First-principles data

Compound  Method  Remark  Result
O diffusion along the Σ9 (114)[1-10] symmetric tilt grain boundary in fcc Cu  r²SCAN  this method missed its lab check  Arrhenius activation energy for diffusion along [1-10], including any point-defect formation term 0.48 eV; Arrhenius activation energy for diffusion along [22-1], including any point-defect formation term 1.11 eV; activation energy in the easiest direction minus the bulk value -0.12 eV; difference between grain-boundary and bulk activation energies plus segregation energy (lowest-barrier direction) -0.81 eV
diffusion of P along the (10-11)[1-210] symmetric tilt GB in hcp Ru  RPBE  the same calculation in r2SCAN missed its lab check  Arrhenius activation energy for diffusion along [1-210], including any point-defect formation term 3.03 eV; Arrhenius activation energy for diffusion along [10-1-2], including any point-defect formation term 3.80 eV; activation energy in the easiest direction minus the bulk value -0.33 eV; difference between grain-boundary and bulk activation energies plus segregation energy (lowest-barrier direction) -1.38 eV